RPBE run on Sc2Al3BN6 [P3m1] finished: electron effective mass m* = 0.69 m_0
DFT (r2SCAN) run on ZrSiC2 [P6_3mc, no. 186] finished: electron effective mass m* = 0.25 m_0
DFT-PBE run on Ge2HfSnO6 [P4/mmm, no. 123] finished: electron effective mass m* = 0.30 m_0
DFT-PBE run on Sc5Al2N7 [R-3m, no. 166], under uniaxial strain of +2% in the [0001] direction finished: electron effective mass m* = 0.31 m_0